Q: What does PET-OMat-S (machine-learned potential) give for IrPt3Si4 (Pm) (remark: without LO-TO splitting)?
A: The maximum zone-center phonon frequency (no LO-TO splitting) is 423 1/cm.

Task: estimate the MACE-MPA-0 (machine-learned potential) result for Ni2AgCuAl2 (Amm2) (remark: without LO-TO splitting).
Answer: maximum zone-center phonon frequency (no LO-TO splitting) 355 1/cm

Task: estimate the DFT-PBEsol result for NaBiS2 (R-3m) (remark: without LO-TO splitting).
Answer: maximum zone-center phonon frequency (no LO-TO splitting) 252 1/cm

Q: What does DFT-PBE give for TaGa3 (I4/mmm) (remark: without LO-TO splitting)?
A: The maximum zone-center phonon frequency (no LO-TO splitting) is 229 1/cm.

Task: estimate the MACE-MPA-0 (machine-learned potential) result for cadmium germanium nitride (CdGeN2) (R3m) (remark: without LO-TO splitting).
Answer: maximum zone-center phonon frequency (no LO-TO splitting) 737 1/cm

Task: estimate the DFT (r2SCAN) result for bismuth phosphide (BiP) (R3m) (remark: without LO-TO splitting).
Answer: maximum zone-center phonon frequency (no LO-TO splitting) 235 1/cm

Task: estimate the PET-OMAD-S+D3(BJ) (machine-learned potential) result for HfZrSe4 (P-3m1) ((0001) biaxial strain, ε = -1%) (remark: without LO-TO splitting).
Answer: maximum zone-center phonon frequency (no LO-TO splitting) 276 1/cm

Q: What does DFT (r2SCAN) give for zinc metastannate (ZnSnO3) (R3c) ((0001) biaxial strain, ε = +3%) (remark: without LO-TO splitting)?
A: The maximum zone-center phonon frequency (no LO-TO splitting) is 662 1/cm.